{"compound": "Mo4S4Se3Te", "space_group": "P3m1", "system": "Bi substituting for Mo (site 1 of 4), 1 in 12", "method": "PBE+D3(BJ)", "lattice parameter along the a axis [Å]": 3.264, "c-axis lattice parameter [Å]": 25.32, "mean distance between the dopant and its 6 nearest neighbours [Å]": 2.915, "ΔV/V (per-atom volumes) [%]": 2.809}
{"compound": "monoclinic HfSnS₄", "space_group": "#12", "method": "PBE+D3(BJ)", "lattice parameter along the a axis [Å]": 13.12, "unit cell dimension b [Å]": 3.624, "c-axis lattice parameter [Å]": 6.358, "conventional-cell β [deg]": 117.8}
{"compound": "FeNiB2", "space_group": "Pmc21", "method": "DFT (PBEsol)", "lattice parameter along the a axis [Å]": 3.042, "unit cell dimension b [Å]": 3.908, "c-axis lattice parameter [Å]": 5.196, "ρ_calc [g/cm3]": 7.320, "average nearest-neighbor distance ⟨dNN⟩ [Å]": 1.953, "closest atom–atom distance [Å]": 1.836}
{"compound": "Al4As3Sb", "space_group": "Cm", "system": "Si substituting for Al (site 4 of 4), under +1.2% of biaxial strain in the (10-10) plane (on the ordered crystal's own axes), 1 in 16", "method": "DFT (PBEsol)", "lattice parameter along the a axis [Å]": 7.039, "unit cell dimension b [Å]": 4.149, "c-axis lattice parameter [Å]": 13.77, "mean distance between the dopant and its 4 nearest neighbours [Å]": 2.516, "ΔV/V (per-atom volumes) [%]": -0.233}